crystal, system, functional, remark, Gibbs free energy at 25 °C of the upper point relative to the lower point (points taken from the ωB97M-V barrier) [kJ mol⁻¹]
H₃PO₄-facilitated reaction of water with SiH(SiH₃)₂-SiH₃ (a silicon cluster model) that breaks the Si–Si bond in aqueous solution, "microsolvated by 3 extra waters, 1 mol/L etchant, associative route", B3LYP-D4/C-PCM, this method missed its lab check, 170.5
aqueous cleavage of the B-O bond of B(OH)2-OSi(OH)3 (a cluster model of borosilicate glass) by HO2⁻ (keeping its O-O bond), "microsolvated by 3 extra waters, 1 mol/L etchant, associative route", B3LYP-D4/C-PCM, this method missed its lab check, 50.0
H₂SO₄-induced splitting of SiF₃-OSiH₃ (SiO₂ model cluster) at its Si–O bond under aqueous conditions, associative route in 1 M pre-associated etchant with 3 extra explicit solvent waters, B3LYP-D4/C-PCM, this method missed its lab check, 60.3
"GeH₂(GeH₃)–OH + H₃PO₄ reaction in water (Ge–O cleavage, cluster model of Ge)", "microsolvated by 3 extra waters, 1 mol/L etchant, associative route", B3LYP-D4/C-PCM, this method missed its lab check, 46.9